Simulation summary

Within revPBE, ordered Hf0.5Zr0.5Mo2N3 [C2/m, no. 12] (on the lattice of HfZrTi4N6) is found to have an electronic density of states near the Fermi level (within about 0.4 eV) of 0.512 states/eV per atom. Within r2SCAN, Ta5NbC6 [P-3m1, no. 164] (remark: doubtful: it includes the strain energy of another functional's geometry) is found to have a ΔH_f of -0.73 eV atom⁻¹. Within r2SCAN, awaruite (FeNi3) (+1.5% uniaxial strain along [111]) is found to have an electronic density of states near the Fermi level (within about 0.2 eV) of 0.589 states/eV per atom, a mean Fermi speed of 3.877 10⁵ m/s, a spin polarization P close to the Fermi level of -58.10 % and a maximum local spin moment of 3.145 μ_B. As measured, unstrained Fe0.25Ni0.75 (Pm-3m) has an ordered moment of 3.1 μB (single crystal, for Fe, 300 K, atomically ordered, neutron scattering). Fe2AsO5 [Imma, no. 74] was studied in PBE, where its maximum local spin moment equals 3.904 μ_B.